First-principles data

- NaAcS2 in R-3m, (0001) surface: r2SCAN+rVV10 ionisation energy 4.32 eV
- rubidium perrhenate (RbReO4) in Pnma, (001)-oriented surface: r2SCAN+rVV10 ionisation energy 7.67 eV
- Cu2O in C2/m, (401) surface: r2SCAN+U+rVV10 ionisation energy 6.02 eV; vs experiment: Cu2O (Pn-3m): ionisation energy = 5.4 eV
- KBa2O(AsO4) in I4/mcm, (112)-oriented surface: r²SCAN ionisation energy 2.47 eV
- AgCu3I4(11-20) surface in R3m: r²SCAN ionisation energy 5.00 eV
- LiAgZn4Al2O8(001) surface in P21/c: r²SCAN ionisation energy 5.76 eV
- ordered Mg0.75Cd0.25O(010) surface in Pmn21: r²SCAN ionisation energy 5.71 eV
- dysprosium sesquioxide (Dy2O3) in R-3c, (01-12)-oriented surface: r²SCAN (remark: 4f levels left out) ionisation energy 4.76 eV